crystal, space group, case, functional, remark, result
monoclinic Mg4VO5, No. 12, temperature: 300, Boltzmann equation in r²SCAN+U, without scattering by spins, lattice thermal conductivity in its worst direction at 300 K by the Boltzmann equation in r2SCAN+U 21.41 W/(m K)
cubic K3BiO3, No. 198, -, r²SCAN with spin-orbit coupling, -, band gap with spin-orbit coupling in r2SCAN 3.67 eV